DFT results

cubic GaMo4S8, (001) surface plane, 9.7 Å thick | DFT-PBEsol | work function 5.00 eV
SnHfS2Se2 (space group P2/m, No. 10), 2D sheet, layer count 3 | MS2 | work function 6.12 eV